First-principles data

We ran DFT-PBEsol on Ta3Mn2Fe [P4/mmm] (on the lattice of V3Mn2Fe) and found that its density of states within about 0.2 eV of the Fermi level is 0.512 states/eV per atom, its spin polarisation near the Fermi level is 19.81 % and its largest spin moment on one atom is 0.386 μB. We ran DFT (r2SCAN) on trigonal TiRhZn [No. 164] and found that its density of states within about 0.2 eV of the Fermi level is 0.512 states/eV per atom, its Drude plasma energy (mean over directions) is 3.139 eV, its Drude plasma energy (in the basal plane) is 3.328 eV, its Drude plasma energy (along c) is 2.721 eV, its resistivity times mean free path, ρλ (mean over directions) is 19.62 10⁻¹⁶ Ω m² and its resistivity times mean free path, ρλ (in the basal plane) is 17.63 10⁻¹⁶ Ω m².